First-principles data

Crystal & Symmetry & Case & Method & Mean density of states in a window of roughly ±0.4 eV centred on E$_{F}$ [states/eV per atom] \\
\hline
BaPtP & P2$_{1}$3 & V$_{\mathrm{P}}^{×}$ center, cell size N$_{atoms}$ = 24 & PW91 & 0.406 \\
Mg$_{3}$Au & P6$_{3}$/mmc & Cd$_{\mathrm{Mg}}$ center (11-fold site), -0.8% biaxial strain in the (0001) plane, 1/24 doping & PBE & 0.299 \\
Ni4GeSi3 & R3 & Pd substituting for Ni (next to 1 Ge, 6 Ni and 6 Si), 12.5% Pd & rSCAN & 0.363 \\
Hf$_{8}$Al$_{3}$Ga & P422 & - & AM05 & 0.978 \\